Calculated properties

Compound	Symmetry	Method	Reflectance dip wavelength [nm]	R at the reflectance dip [%]
hexagonal Sc3CuIn3Si2	P-62m	DFT (r2SCAN)	460	50
cubic Fr3ZnF6	Fm-3m	DFT (r2SCAN)	750	0.0
orthorhombic Y5ScRu6	Immm	DFT (r2SCAN)	420	34
tetragonal MgNi2Al9	I41/amd	DFT (r2SCAN)	390	64
Ba2InGa4Sn3	P-4m2	DFT (r2SCAN)	700	55
cubic TaNi4Cu	F-43m	DFT (r2SCAN)	480	51
BiIrS2	R-3m	DFT (r2SCAN)	720	40
orthorhombic LaPd	Pnma	DFT (r2SCAN)	460	40
CsCl-type TaMo	-	DFT (r2SCAN)	480	48
monoclinic Ag5TeO5	C2/m	DFT (r2SCAN)	460	17
WPd6Ga	P4/mmm	DFT (r2SCAN)	650	60
Ni5In3Ge2	Cmcm	DFT (r2SCAN)	410	40
tetragonal CaPt2Zn4	P42/mnm	DFT (r2SCAN)	420	46
cubic Au2TiAl	Fm-3m	DFT (r2SCAN)	570	39
PdAgAl2	P4/mmm	DFT (r2SCAN)	750	52
BiMo6Se8	R-3	DFT (r2SCAN)	670	38
ThRh2Si2	I4/mmm	DFT (r2SCAN)	480	42
hexagonal Y3Mg2Pd3	P63/mcm	DFT (r2SCAN)	430	41
orthorhombic La2Ir2Sn	Immm	DFT (r2SCAN)	580	44
Sr2Ir4AlGe3	P-4m2	DFT (r2SCAN)	530	47
monoclinic La2C2Te	C2/c	DFT (r2SCAN)	480	18
tetragonal HfPt2Cu	I4/mmm	DFT (r2SCAN)	600	48
monoclinic Ca2C2At	C2/c	DFT (r2SCAN)	650	11
tetragonal HgCd2	I4/mmm	DFT (r2SCAN)	600	75